Simulation summary

Crystal & Space group & System & Theory & Remark & Result \\
\hline
Ti3VSi4 & Pm & at 10 GPa & GGA-PBEsol & - & density of states within about 0.2 eV of the Fermi level 0.502 states/eV per atom \\
MgAg6Zn & P4/mmm & - & LAK & - & density of states within about 0.2 eV of the Fermi level 0.249 states/eV per atom \\
CuZnAs & F-43m & - & GGA-PBEsol & - & density of states within about 0.2 eV of the Fermi level 0.117 states/eV per atom; shear modulus (Hill average) 15.22 GPa; Young's modulus (Hill average) 43.25 GPa; elastic constant C11 100.2 GPa; elastic constant C12 86.83 GPa; elastic constant C44 26.15 GPa \\
L12 AuAg3 & Pm-3m & - & revPBE+D3(BJ) & - & density of states within about 0.2 eV of the Fermi level 0.304 states/eV per atom \\
MoReS4 & - & sheet & RPBE & - & density of states within about 0.2 eV of the Fermi level 0.595 states/eV per atom \\
WTiSe2Te2 & P-6m2, #187 & under biaxial strain of +1.5% in the (0001) plane & LDA & doubtful: the average over energy may be far from the value at the Fermi level itself, and can even change the other way & density of states within about 0.2 eV of the Fermi level 0.461 states/eV per atom \\
RuMo & Cmmm, #65 & - & GGA-PBE & doubtful: it relaxed to a cell whose proportions differ from the given one's by over 8% & density of states within about 0.2 eV of the Fermi level 1.052 states/eV per atom \\
CsBiO3 & Pm-3m & -1.6% uniaxial strain along [001] & revPBE+D3(BJ) & doubtful & density of states within about 0.2 eV of the Fermi level 0.560 states/eV per atom \\
ScNi2 & Fd-3m, #227 & - & GGA-PBEsol & - & density of states within about 0.2 eV of the Fermi level 0.725 states/eV per atom \\
ZrCl3 & P6_3/mcm, #193 & (0001) plane strained biaxially by +1.6%, remaining dimensions unchanged & r²SCAN+D3(BJ) & doubtful: the k-points may have missed a band edge, or a crossing of bands & density of states within about 0.2 eV of the Fermi level 0.059 states/eV per atom \\
LuTaSe4 & P-4m2, #115 & - & revPBE & doubtful & density of states within about 0.2 eV of the Fermi level 0.129 states/eV per atom \\
TiVSnS6 & - & sheet & GGA-PBEsol & - & density of states within about 0.2 eV of the Fermi level 0.452 states/eV per atom \\
SrO2 & Fm-3m, #225 & at a pressure of 4 GPa & rev-vdW-DF2 & doubtful: a missing or small moment may come from starting with too little spin, or none & density of states within about 0.2 eV of the Fermi level 2.518 states/eV per atom; mean Fermi velocity 1.572 10⁵ m/s; enthalpy relative to the I4/mmm structure 830.1 meV/atom \\
B2 RhAl & Pm-3m, #221 & - & LDA & - & density of states within about 0.2 eV of the Fermi level 0.258 states/eV per atom; mean Fermi velocity 5.880 10⁵ m/s; shear modulus (Hill average) 105.2 GPa; Young's modulus (Hill average) 272.5 GPa; elastic constant C11 329.7 GPa; elastic constant C12 168.4 GPa \\
TaW2MoN4 & P-3m1 & -2.4% biaxial strain in the (0001) plane & rSCAN & - & density of states within about 0.2 eV of the Fermi level 0.390 states/eV per atom \\
hcp Au & P6_3/mmc, #194 & (11-20) plane strained biaxially by +1%, remaining dimensions unchanged & optB88-vdW & doubtful & density of states within about 0.2 eV of the Fermi level 0.296 states/eV per atom \\